DFT results

DFT (r2SCAN) predicts that TaRh (space group #62) has a bulk resistivity at room temperature of 46 micro-ohm cm.